the aqueous oxidation of the Ge-Ge bond of GeH(GeH3)(SiH3)-GeH3 (a cluster model of SiGe) by HO2⁻, 3 further explicit waters, etchant at 1 mol/L, one-step oxidation | LC-ωPBE-D3(BJ)/SMD//B3LYP-D4 (remark: this method missed its lab check; ωB97M-V's barriers for Ge and SiGe are far above those from measured etch rates) | Gibbs free energy of activation ΔG‡ at 25 °C for the greatest climb from the reactants or any previously reached minimum: 152.1 kJ/mol | log10 of the per-bond transition state theory rate in s⁻¹ at 25 °C in 1 M etchant: -13.9
HF-mediated Si–Ge bond scission in the SiGe model cluster SiH2(OH)-Ge(SiH3)3 in water, 3 additional explicit waters, etchant concentration 1 mol/L, associative mechanism, alternative to the lowest-energy path located | ωB97M-V/SMD//B3LYP-D4 (remark: this method missed its lab check; the vibrations don't confirm a saddle; ωB97M-V's barriers for Ge and SiGe are far above those from measured etch rates) | Gibbs free energy of activation ΔG‡ at 25 °C for the greatest climb from the reactants or any previously reached minimum: 58.3 kJ/mol
wet-chemical oxidation of SiGe by aqueous peracetic acid as modeled at the Ge-H bond of the GeH(SiH3)2-H cluster, extra explicit H2O: 3, etchant: 1 mol/L, mechanism: one-step oxidation | PBE0-D3(BJ)/SMD//B3LYP-D4 (remark: this method missed its lab check; B3LYP-D4 and ωB97M-V disagree, so the saddle may be misplaced; ωB97M-V's barriers for Ge and SiGe are far above those from measured etch rates) | Gibbs free energy of activation ΔG‡ at 25 °C for the greatest climb from the reactants or any previously reached minimum: 101.7 kJ/mol | log10 of the per-bond transition state theory rate in s⁻¹ at 25 °C in 1 M etchant: -5.0
oxidation of the Ge–H bond in the Ge cluster model Ge(GeH3)2F-H by peracetic acid in aqueous solution, +3 explicit H2O, 1 M etchant, 1-step oxidation, alternative to the lowest route found | ωB97M-V/SMD//B3LYP-D4 (remark: this method missed its lab check; probably too high, as this functional overestimates saddles with a long O-O bond; ωB97M-V's barriers for Ge and SiGe are far above those from measured etch rates) | Gibbs free energy of activation ΔG‡ at 25 °C for the greatest climb from the reactants or any previously reached minimum: 128.8 kJ/mol
aqueous Si–N bond cleavage by HF and H3O⁺ at a Si(OH)-NH corner site of the Si4(NH)6 cage model of silicon nitride (other corners H-terminated), direct mechanism with no adduct intermediate, 3 additional explicit waters, preformed etchant complex at 1 mol/L | r2SCAN-D4/SMD//B3LYP-D4 (remark: this method missed its lab check; ωB97M-V's Si-N barriers are far below those from measured etch rates) | Gibbs free energy of activation ΔG‡ at 25 °C for the greatest climb from the reactants or any previously reached minimum: 15.3 kJ/mol | log10 of the Eyring rate constant per bond (s⁻¹) at 25 °C and 1 M preassociated etchant: 10.1
attack of OH⁻ in water that splits the Si–O bond of the anionic borosilicate glass model cluster [Si(OH)3–OB(OH)3]⁻, 3 extra explicit H2O, [etchant] = 1 M, associative pathway | ωB97M-V/C-PCM//B3LYP-D4 (remark: this method missed its lab check; continuum solvation is poor at so high a charge) | Gibbs free energy of activation ΔG‡ at 25 °C for the greatest climb from the reactants or any previously reached minimum: 58.4 kJ/mol | log10 of the per-bond transition state theory rate in s⁻¹ at 25 °C in 1 M etchant: 2.6
aqueous cleavage of the Si-N bond of Si(NH2)2F-NHSiH3 (a cluster model of silicon nitride) by water (helped by acetic acid), 3 extra explicit H2O, [etchant] = 1 M, associative pathway | PBE0-D3(BJ)/SMD//B3LYP-D4 (remark: this method missed its lab check; probably overstates the barrier, as another protonated group would leave first; ωB97M-V's Si-N barriers are far below those from measured etch rates) | largest free energy barrier at 25 °C measured from the reactants or any preceding on- or off-pathway minimum: 36.2 kJ/mol | log10 of the per-bond transition state theory rate in s⁻¹ at 25 °C in 1 M etchant: 6.5
H2F3⁻-mediated Si–N bond breaking in the SiF3-N(SiH3)2 cluster model of silicon nitride in water, 3 extra explicit H2O, [etchant] = 1 M, associative pathway | ωB97M-V/SMD//B3LYP-D4 (remark: this method missed its lab check; ωB97M-V's Si-N barriers are far below those from measured etch rates) | Gibbs free energy of activation ΔG‡ at 25 °C for the greatest climb from the reactants or any previously reached minimum: 26.2 kJ/mol | log10 of the per-bond transition state theory rate in s⁻¹ at 25 °C in 1 M etchant: 8.2 | dilute-limit log k at 25 °C (k = second-order Eyring rate constant per bond in M⁻¹ s⁻¹): 8.2